Calculated properties

With B3LYP-D4/C-PCM, we obtain for the fourth transition state in the aqueous cleavage of the Si-N bond of Si(OH)3-NH2 (a cluster model of silicon nitride) by NH2O⁻ (3 further explicit waters, etchant at 1 mol/L, associative path; at this point: Si-N breaks) a Si-N distance (bond to the leaving group) of 2.383 Å and a magnitude of the imaginary frequency of 173 cm-1. With HSE06 + Boltzmann transport with a constant relaxation time, we obtain for A15 Mo3Al (r2SCAN lattice parameters and atomic positions) (remark: the same calculation in r2SCAN missed its lab check on Hall coefficients for a constant mean free path; the mean Hall coefficient's sign depends on the scattering that is assumed) an ordinary weak-field Hall coefficient at 295 K (negative if electron-like) of -0.367 ×10⁻¹⁰ m³/C. Calculations on a slab model of the monoclinic HfO2 (-101) surface (P21/c, free-standing, 8 cation layers) (both in-plane lattice parameters strained by -3%, bare faces) with HSE06 on r²SCAN+rVV10 geometries (remark: not checked against measurements) yield a surface energy (mean of both faces, relative to the equally strained crystal) of 1.39 J/m2, an energy relative to the bulk monoclinic (P21/c) phase without strain of 420.3 meV per cation, an energy of the equally strained crystal that it was cut from relative to the bulk monoclinic (P21/c) phase without strain of 66.9 meV per cation and a magnitude of the difference between its faces' vacuum levels of 0.00 eV. With LDA, we obtain for a bilayer of α-In2Se3-type Ga2Se3 (fourfold side up) on α-In2Se3-type Ga2Se3 (fourfold side down) in AbBcA BaCcB stacking (sites lettered from the bottom, anions in capitals) (remark: not checked against measurements) an interlayer spacing between the facing atomic planes of 2.980 Å, an electrostatic potential step (vacuum above minus below) of 66.1 mV, an interlayer shear mode of rigid layers of 14.0 cm-1, an interlayer breathing mode of rigid layers of 23.4 cm-1 and a mean electrostatic potential at the upper layer's atoms minus the lower's of 62.7 mV. With PBEsol on r²SCAN+rVV10 geometries, we obtain for the TiN/o-Hf0.5Zr0.5O2/TiN stack in short circuit ((001)-oriented Pca2_1 film, Ti-terminated (111) electrodes) (8 cation planes thick, ordered alloy, rock-salt TiN strained to fit the film, abrupt single-domain model, polarization counted from cubic fluorite, with 1/2 O removed for each outermost cation at its top interface, polarized away from the top interface) (remark: not checked against measurements; the film became distorted at an interface; the reference film became distorted at an interface) a shift of the top interface's electron barrier from the stoichiometric interface's of 0.16 eV. With r²SCAN+rVV10 with HSE06 band edges, we obtain for Au in an interstitial position in h-BN (P6_3/mmc) (dopant-favourable growth limit, μ_Au − μ_Au(elemental) = 0 eV) (remark: a lower state may be missing; the defect may not keep this charge in a larger cell; an unsure finite-size correction; not checked against measurements) a formation energy with Fermi level at valence band top (charge +2) of 2.76 eV. Calculations on an O atom (bonded to 2 In and 1 Zn at 2.00 to 2.05 Å) in amorphous indium gallium zinc oxide with an atomic ratio of In:Ga:Zn = 5:1:3 (defect-free, melt-quenched sample 2) with r²SCAN with semicore states (remark: such values missed their lab check; a learned potential made the glass; the sign means little, as η is near 1) yield a quadrupole coupling C_Q of ¹⁷O of -3.70 MHz. With r²SCAN+rVV10 with spin–orbit coupling, we obtain for Hf interstitial impurity inside a free-standing octahedral (1T) HfSe2 monolayer (remark: a shallow level, mostly set by the cell's size; depends on the cell's size; the same atoms are lower as another defect; such values missed their lab check) a transition level above valence band (+1/0) of 0.61 eV, a transition level below conduction band (+1/0) of 0.17 eV and a transition level relative to the vacuum level (+1/0) of -5.10 eV. Calculations on antipolar Pbca ZrO2 co-doped with 12.5% Y on the cation sublattice and 6.25% F on the anion sublattice (unstressed, disorder represented by a single Zr28Y4O60F4 quasirandom cell) with LDA (remark: not checked against measurements) yield a shortest edge of the pseudocubic cell of 5.036 Å, a middle edge of the pseudocubic cell of 5.084 Å and a longest edge of the pseudocubic cell of 5.231 Å. Calculations on the reaction O-Zr(C5H5)(NMe2)2* → O-ZrH(C5H5)(NMe2)* + MeN=CH2 (β-hydride elimination; following O-H* + ZrCp(NMe2)3 → O-Zr(C5H5)(NMe2)2* + HNMe2; the grafted Zr is bonded to one O of the surface) on α-cristobalite SiO2(101) with 4.9 single silanols per nm² (1.63 nm² cell) with rev-vdW-DF2//r²SCAN+rVV10 (remark: not checked against measurements) yield a reaction energy (to the separated products) of 2.29 eV, a reaction energy (to the separated products, at the best site found) of 2.17 eV, a reaction energy (to the adsorbed products, before desorption) of 1.60 eV and a desorption energy of the gaseous product of 0.68 eV. With r2SCAN, we obtain for an O atom (bonded to 1 In, 1 Ga and 1 Zn; 2.71 Å from the defect) at interstitial H (charge +1; as a hydroxyl; nearest metals Zn at 2.4 Å, Zn at 2.5 Å, Ga at 2.6 Å, In at 2.8 Å and Zn at 2.8 Å) in a-InGaZnO4 cooled at a rate of 270 × 10¹² K/s (remark: not checked against measurements; a learned potential made the glass; includes a lasting rearrangement of the glass; without the cell's charged background, about 0.2 eV higher per unit of positive charge; with the core hole its sign may differ) an initial-state O 1s binding-energy shift (relative to its element's mean in the defect-free film) of 0.07 eV and an initial-state O 1s binding-energy shift (relative to the same atom without the defect) of 0.16 eV. With r²SCAN+rVV10, we obtain for the reaction Si-N + NH3 → Si-NH2 + H-N of one molecule with one Si-N bond in amorphous Si4O5N2 (at one 1.71 Å bond picked as typical, with the attacked Si bonded to 4 N, and the leaving N to 3 Si at angles of 113° and 129° to the bond) (remark: not checked against measurements; a learned potential made the glass; other bonds change too) an energy of the molecule beside the bond before it reacts (relative to the free gas and the empty glass) of 0.83 eV. Calculations on a vacancy of S in free-standing monolayer MoS2 (2H) under 4% biaxial tension with r²SCAN+rVV10 yield a most stable charge with Fermi level in mid gap of 0.00 e. With r²SCAN+rVV10 on rescaled rev-vdW-DF2 geometries, we obtain for Mo-doped Rh(110) (one substitutional dopant, site 5.2 Å below the surface) (remark: the same calculation in rev-vdW-DF2 missed its lab check on pure metals) a substitution energy (Mo taken from solid Mo, Rh returned to solid Rh) of -1.03 eV. Calculations on the gas-phase reaction ZrCl → Zr + Cl with ωB97M(2)//PBE0-D3(BJ) (remark: not checked against measurements; spin-orbit coupling is treated only roughly; a ground state's spin is unsure) yield a bond dissociation enthalpy at 298 K of 452.6 kJ/mol. With PBE0-D3(BJ)//ωB97X-D3(BJ), we obtain for the gas-phase EI fragmentation SO2Br2 + e⁻ → [SOBr2]⁺ + O + 2e⁻ (remark: not checked against measurements) a thermochemical threshold energy at 0 K of 14.05 eV. With ωB97M-V/C-PCM//B3LYP-D4, we obtain for the aqueous cleavage of the Hf-O bond of Hf(OH)3-OY(OH)2(H2O) (a cluster model of doped or mixed HfO2) by HF with H3O⁺ (3 extra explicit H2O, [preassociated etchant] = 1 M, via initial coordination of the entering group to the metal) (remark: this method missed its lab check; includes the metal's uptake of water; the metal may hold too few waters; forms with a further bridge, which can be much lower, were left out) a Gibbs energy of the product complex relative to the separated reactants (25 °C) of -232.2 kJ/mol. With rev-vdW-DF2//r²SCAN+rVV10, we obtain for the reaction SiH2I2 → SiHI2* + H* at a full inhibitor layer of aniline (bound by aniline → C6H6N* + ½ H2; 5.4 per nm²), less one molecule per cell, on bare Cu(111) (1.48 nm² cell) (remark: not checked against measurements) a reaction energy (from the separated reactants to the adsorbed products) of -0.13 eV. Calculations on NbCl5 adsorbed on H-terminated Si(100)-(2×1) with one H per dimer atom (molecular adsorption, coverage 0.85 nm⁻²) with RPBE-D3//r²SCAN+rVV10 (remark: not checked against measurements) yield an adsorption energy (negative if bound) of -0.67 eV. Calculations on the elementary step *ZnF → *Zn + *F on Mo(110) with rev-vdW-DF2 (remark: this method puts whole depositions too far uphill) yield a reaction energy (each species adsorbed separately) of -0.32 eV. With DD-PBE0 on HSE06 geometries, we obtain for substitutional Ga on the Hf site in HfZrO4 (hafnium zirconium oxide) (Pc) (polar orthorhombic phase, Hf and Zr in alternate (001) planes, charge -2, spin 1/2, about C1 symmetry, nucleus: Ga with 3 O at 1.96 to 2.12 Å, part of the defect and with the most spin) (remark: this charge is never the stable one) a quadrupole coupling eQVzz/h of ⁶⁹Ga of 18.3 MHz and a net spin on the atom (in its Voronoi cell) of 0.485 electrons. With harmonic transition-state theory on r²SCAN+rVV10//rev-vdW-DF2, we obtain for the conversion of the SiI3OC(CH3)(CHC(CH3)(O)) adsorbate to acetylacetonate and SiI3 adspecies at the Si-terminated (011) face of PtSi (Miller indices for a unit cell with b < a < c) (acac: acetylacetonate) (remark: the same calculation in rev-vdW-DF2 missed its lab check on barriers; a pose with a barely broken bond is lower; only an estimate, as no saddle converged) a log10 of the backward rate constant in s⁻¹ (300 °C, per site at unit coverages) of -1.6. Calculations on half-Heusler MgPtSb (F-43m) (r2SCAN structure) with LAK + Boltzmann transport with a constant mean free path (remark: the same calculation in r2SCAN missed its lab check) yield an ordinary weak-field Hall coefficient at 295 K (negative if electron-like) of 2.55 ×10⁻¹⁰ m³/C. With harmonic transition-state theory on rev-vdW-DF2, we obtain for the reaction Ti(N(CH3)2)2Cp(NH)* → Ti(N(CH3)2)2CpN* + H* on N/Ti-terminated TiN(100) (remark: this method missed its lab check on barriers) a log10 of the forward rate constant in s⁻¹ (200 °C) of -2.1, a log10 of the forward rate constant in s⁻¹ (300 °C) of 0.6, a log10 of the forward rate constant in s⁻¹ (400 °C) of 2.6 and a log10 of the backward rate constant in s⁻¹ (300 °C, per site at unit coverages) of 7.1. With r²SCAN+rVV10, we obtain for tetragonal P42/nmc ZrO2 with Lu and Ta substituting 3.12% and 3.12% of the cations, respectively (unstressed, disorder represented by a single Zr30LuTaO64 quasirandom cell) (remark: this method missed its lab check) an energy relative to the polar Pca21 phase of 26.5 meV per formula unit. Calculations on Si-substituted R3m InGaZnO4 (In-site fraction 4%, dopant density 4.9×10²⁰ cm⁻³) (crystalline, Ga and Zn in distinct layers, ordered neutral dopants, lattice constants fixed at pristine r2SCAN values, SOC neglected) with r2SCAN (remark: the same calculation in HSE06 missed its lab check) yield a computed change in the band gap (undoped host with as many electrons in jellium) of -0.001 eV, a rise of the absorption edge (undoped host with as many electrons in jellium) of 0.795 eV, an optical effective mass (undoped host with as many electrons in jellium) of 0.354 m_e and a unscreened plasma energy (undoped host with as many electrons in jellium) of 1.38 eV. Calculations on a short-circuited W(110)/Hf0.5Zr0.5O2(001)/W(110) capacitor with a polar Pca2_1 film (10 cation planes thick, ordered alloy, bcc W strained to fit the film, abrupt single-domain model, polarization counted from cubic fluorite, at the interface that the polarization points toward) with r²SCAN+rVV10 (remark: not checked against measurements) yield a distance from the film's outermost cations to the electrode's first plane of 2.56 Å, a buckling of the electrode's first plane of 0.32 Å, a Bader charge of the nearer half of the electrode of -0.05 e/nm², a mean Bader charge of the film's outermost O of -1.26 e and a greatest height of the film's O beyond its outermost cations of 0.91 Å. With ωB97M-V/SMD//B3LYP-D4, we obtain for the second intermediate in the aqueous cleavage of the Si-O bond of SiF3-OAs(OH)2 (a cluster model of arsenic-doped oxide) by OH⁻ (3 further explicit waters, etchant at 1 mol/L, associative path; at this point: adduct) a Si-O Wiberg bond order (bond to the leaving group) of 0.57, an intrinsic atomic orbital charge on the central Si of 1.92 e and an intrinsic atomic orbital charge on the leaving O of -0.96 e. With RPBE on rescaled rev-vdW-DF2 geometries, we obtain for one zirconium atom incorporated on the molybdenum sublattice of tetragonal MoSi2 at 5.0 Å below the silicon-terminated (112) face (remark: the same calculation in rev-vdW-DF2 missed its lab check on pure metals) a substitution energy (Zr taken from solid Zr, Mo returned to solid Mo) of 1.18 eV. Calculations on the aqueous conversion of [Ni(CO3)(H2O)4] (distorted octahedral, triplet, ligand bound by 2 O) to [Ni(CO3)(H2O)5] (octahedral, triplet, ligand bound by 1 O) (balanced by liquid water; ligand, in any protonation state: carbonate) with PBE0-D3(BJ)/SMD//B3LYP-D4 with no outer waters (remark: not checked against measurements) yield a standard Gibbs energy change at 25 °C of 9.6 kJ/mol. Calculations on the product complex of the gas-phase ligand exchange PtCl2(CO)2 + Al(CH3)3 → Pt(CH3)Cl(CO)2 + Al(CH3)2Cl (singlet) with ωB97X-D3(BJ) yield an entropy at 298 K and 1 bar relative to the separated reactants of -168.3 J/(mol K), a Cl-Al distance (additional bond between the two reactants) of 2.39 Å, a Cl-Al Mayer bond order (additional bond between the two reactants) of 0.50 and a total Hirshfeld charge on the first reactant's atoms of 0.14 e. Calculations on the product complex of the gas-phase protolysis Ir(C2H4)2Cp + HI → Ir(C2H4)2I + CpH (singlet) with PW6B95-D3(BJ)//ωB97X-D3(BJ) (remark: not checked against measurements) yield an enthalpy at 298 K relative to the separated reactants of -42.5 kJ/mol.